Calculated properties

(001) Sc2Te3 surface (#70), film thickness 18.2 Å / hybrid DFT (HSE06) / theoretical energy band gap 1.0 eV
(110) OsAl surface (#221), film thickness 8.5 Å / DFT (r2SCAN) / theoretical energy band gap 0.0 eV [observed: bulk OsAl (Pm-3m): band gap 0 eV (a metal, no gap)]
(010) RhNi3Si2 surface (#26), film thickness 13.8 Å / HISS / theoretical energy band gap 0.0 eV
(110) Ba2SrMg surface (#99), film thickness 12.0 Å / BEEF-vdW / theoretical energy band gap 0.0 eV
Co2NiSi3, slab cut parallel to the (11-20) plane, approx. thickness: 8 Å, orientation: {110} (parent cubic basis), substitution: Ir for outermost Co / HSE03+SOC / theoretical energy band gap 0.0 eV
RbSrSb (P4/nmm) / DFT-PBEsol / theoretical energy band gap 1.2 eV
(10-10) BaRh2In surface (#194), film thickness 8.0 Å / hybrid DFT (HSE06) / theoretical energy band gap 0.0 eV
YScAl2O6 (Pmn21) / DFT (r2SCAN) / theoretical energy band gap 5.3 eV
Sc2Sb2SeS5 (Pm) / HSE06+D3 / theoretical energy band gap 1.4 eV
Ti2Ir2SiGe (P-6m2) / hybrid DFT (HSE06) / theoretical energy band gap 0.0 eV
DyTiGe, slab cut parallel to the (001) plane, about 8 Å thick, with scandium in place of the outermost dysprosium / hybrid DFT (HSE06) / theoretical energy band gap 0.0 eV
Sc3ZnAl2 (#123) / N12 / theoretical energy band gap 0.0 eV
TiFe2Rh (#216) / WC / theoretical energy band gap 0.0 eV
CoNiSi (#62) / PBEsol+SOC / theoretical energy band gap 0.0 eV
Hf2ZnN, (11-20) film, about 10 Å thick (on the ordered crystal's own axes), with Mg for the outermost Zn / hybrid DFT (HSE06) / theoretical energy band gap 0.0 eV
SnP2 (#205) / DFT-PBEsol / theoretical energy band gap 0.0 eV
(110) Heusler ScNi2Ga surface, film thickness 10.5 Å / hybrid DFT (HSE06) / theoretical energy band gap 0.0 eV
Pd8AgZn2, (010) film, about 10 Å thick (on the ordered crystal's own axes), with Ni for the outermost Pd / hybrid DFT (HSE06) / theoretical energy band gap 0.0 eV
(101) Nb4VIr5 surface (#123), film thickness 11.2 Å / HISS / theoretical energy band gap 0.0 eV
CoPt2Ni (#25) / DFT-PBEsol / theoretical energy band gap 0.0 eV
(100) TiAg4 surface (#87), film thickness 16.1 Å / HSEsol / theoretical energy band gap 0.0 eV
NbCr2Se2S4 (Cm) / hybrid DFT (HSE06) / theoretical energy band gap 0.0 eV
PdCuBr6 (C2/m), sheet, 1 layer / rVV10 / theoretical energy band gap 0.2 eV
(11-20) MgTi4InN2 surface (#187), film thickness 6.1 Å / hybrid DFT (HSE06) / theoretical energy band gap 0.0 eV